Cl substituting for Cu at the Σ5 (310)[001] symmetric tilt grain boundary in θ-CuAl2, with 1.1 solute atoms per square nanometre by LAK + Landauer transport (remark: the same calculation in r2SCAN missed its lab check on pure metals' clean boundaries; may include another fault beside the boundary; may not be converged) → specific resistance added to the clean boundary's 0.252 fΩ m², specific resistance 0.776 fΩ m², mean electron reflection probability 41.4 %, Landauer conductance per area 0.5331 ×10¹⁵ S/m²
amorphous indium gallium zinc oxide with an atomic ratio of In:Ga:Zn = 1:3:2, O atom (bonded to 1 Ga and 3 Zn; 3.10 Å from the defect) at an O vacancy (charge 0; the missing O was bonded to 2 In and 2 Zn; nearest metals Zn at 1.4 Å, In at 1.8 Å, Zn at 2.3 Å, In at 3.1 Å and Zn at 3.2 Å) by LAK on r²SCAN geometries (remark: such values missed their lab check; a learned potential made the glass; the sign means little, as η is near 1) → quadrupole coupling C_Q of ¹⁷O 2.05 MHz
the first intermediate in the aqueous cleavage of the Zr-O bond of ZrF3-OSi(OH)3 (a cluster model of a silicate of Zr) by HF2⁻, 3 further explicit waters, etchant at 1 mol/L, a path on which the metal first binds the new group; at this point: with the bond whole and a new group other than water on the metal by B3LYP-D4/C-PCM → Zr-O distance (bond to the leaving group) 2.031 Å
a single Fe adatom on bare TaC(100) by transition-state theory on r²SCAN+rVV10 (remark: this method missed its lab check on barriers) → rate per path of hopping in the easiest direction (25 °C) 24000 s⁻¹, rate per path of hopping in the easiest direction (100 °C) 840000 s⁻¹, rate per path of hopping in the easiest direction (250 °C) 4.8e+07 s⁻¹, rate per path of hopping in the easiest direction (400 °C) 4.6e+08 s⁻¹
amorphous SnO2, reaction Sn-O + H2O → Sn-OH + H-O of one molecule with one Sn-O bond, at one 2.05 Å bond picked for a low transition state, with the attacked Sn bonded to 5 O, and the leaving O to 3 Sn at angles of 106° and 126° to the bond by r²SCAN on r²SCAN+rVV10 geometries (remark: barely checked against measurements; a learned potential made the glass; other bonds change too; probably about 0.2 eV too low, to judge by coupled cluster on molecules; the search is unsure in glasses with a metal; the attacked bond doesn't fully break) → transition-state energy (relative to the free gas and the empty glass) -0.50 eV
amorphous In-Zn mixed oxide with a molar In-to-Zn ratio of 1:2, In atom (bonded to 6 O; 2.81 Å from the defect) at interstitial H (charge -1; as H on metal; nearest metals Zn at 1.7 Å, Zn at 2.0 Å, In at 2.0 Å, In at 2.8 Å and Zn at 3.3 Å) by r2SCAN (remark: such values missed their lab check, which had only other elements; a learned potential made the glass; it may ionize in a larger cell; usually not the lowest form at this charge) → quadrupole coupling C_Q of ¹¹⁵In -99 MHz, field-gradient asymmetry η 0.55
surface reaction HCHO_ads → CH₂_ads + O_ads on CoSi₂(110), Co/Si termination by r²SCAN+rVV10//rev-vdW-DF2 (remark: the same calculation in rev-vdW-DF2 missed its lab check) → activation barrier from the adsorbed reactant 0.58 eV, energy of the transition state relative to the gas-phase reactant -1.60 eV
β-silicon nitride, tantalum in an interstitial position, spin magnetic moments of 2 and 1 μB in charge states +1 and 0, respectively by HISS → mass-weighted displacement ΔQ between the charge states (+1/0) 1.02 amu^½ Å, largest displacement of an atom between the charge states (+1/0) 0.07 Å
In₂O₃ (amorphous), In atom (bonded to 5 O; to 4 O without the defect; 2.84 Å from the defect) at interstitial H (charge -1; as a hydroxyl; nearest metals In at 2.7 Å, In at 2.8 Å, In at 2.9 Å, In at 3.2 Å and In at 3.7 Å) by r2SCAN (remark: not checked against measurements; a learned potential made the glass; metals trap two of the electrons, and in HSE06 such forms are almost never as stable as charge +1; without the cell's charged background, about 0.2 eV higher per unit of positive charge; with the core hole its sign may differ) → initial-state In 1s binding-energy shift (relative to its element's mean in the defect-free film) -0.29 eV, initial-state In 1s binding-energy shift (relative to the same atom without the defect) -0.10 eV
α-cristobalite SiO₂(101) with a single-silanol density of 4.9 nm⁻², band of the scissor of CH2 bonded to C and Zn (one mode per cell) at the reacting site after the step Hf-O-H* + ZnEt2 → Hf-O-ZnEt* + C2H6 (earlier: HfCl4 binds at O-H and loses Cl as HCl, then H2O replaces the grafted group's Cl with OH, releasing HCl (three times)), cell area 1.6 nm² by r²SCAN+rVV10 (remark: such values missed their lab check in r2SCAN+rVV10; the product may have lower forms) → harmonic wavenumber 1442 cm-1
amorphous Ga-Zn mixed oxide with a molar Ga-to-Zn ratio of 1:2, O atom (bonded to 1 Ga and 2 Zn at 1.82 to 1.95 Å), pristine structure from quench run 3 by LAK on r²SCAN geometries (remark: such values missed their lab check; a learned potential made the glass) → quadrupole coupling C_Q of ¹⁷O 5.10 MHz
reaction AlH(acac)* → Al(acac)* + H* on Al/Cu-terminated η2-CuAl(001) (axes b < c < a), acac: acetylacetonate by optB88-vdW//rev-vdW-DF2 (remark: this method puts whole depositions too far uphill) → reaction energy (each species adsorbed separately) 0.55 eV
HfZrO4 (Pc), La on Hf's site next to N on O's site, polar orthorhombic phase, Hf and Zr in alternate (001) planes, charge 0, at a 4-fold site of O, C1 symmetry by PBEsol at r²SCAN's lattice → bond length N-O (at the defect) 1.501 Å
Si (Fd-3m), Fe on Si's site at the 90° Shockley partial, Burgers vector 1/6⟨112⟩, line along ⟨110⟩, glide plane (111), core structure: glide set, with the single-period reconstruction, one defect per 15.4 Å of line by r2SCAN → distance from Fe to its nearest atom (at the core, charge 0) 2.33 Å, Löwdin charge of Fe (at the core, charge 0) 0.67 e, Hirshfeld moment of Fe (at the core, charge 0) 2.22 μB, distance of its best site from the core's centre (charge 0) 1.0 Å, excess Voronoi volume of its best site in the clean core (charge 0) -1.2 %
rhombohedral perovskite LAO, silver in an interstitial position by r²SCAN with HSE06 band edges (remark: a further charge may be stable; a lower state may be missing; the guest may have taken a host atom's site) → lowest stable charge -1 e
AP-stacked bilayer GeI₂ along the sliding path from AbC AcB to AbC BaC, stacking notation starts at the bottom, capitals mark anions by rev-vdW-DF2 (remark: not checked against measurements; sensitive to the choice of valence shells) → energy of a shear domain wall (Frenkel-Kontorova model) 0.424 eV/nm, energy of a tensile domain wall (Frenkel-Kontorova model) 0.689 eV/nm, width of a tensile domain wall (Frenkel-Kontorova model) 4.70 nm